At the optB86b-vdW level, Tl2SeS in Ima2 (remark: doubtful: it includes the strain energy of another functional's geometry) shows an enthalpy of mixing ΔH_mix from the I4/mcm end members TlSe and TlS of 4.527 meV per atom.